DFT results

Ca2RhO5 (space group No. 62) was studied in DFT (r2SCAN), where its maximum atomic magnetic moment μ_max equals 1.14 μ_B, its saturation magnetization equals 0.00 T and its magnetic energy difference ΔE = E_other − E_FM (lowest-energy other order) equals -17.3 meV per magnetic atom.

Within r2SCAN+U, YCrNbO6 (space group No. 7) (remark: the magnetic order is undecided) is found to have a maximum atomic magnetic moment μ_max of 2.02 μ_B, a saturation magnetization of 0.22 T, an unsigned degree of spin polarisation at E_F of 100 % and a magnetic energy difference ΔE = E_other − E_FM (lowest-energy other order) of 0.0 meV per magnetic atom.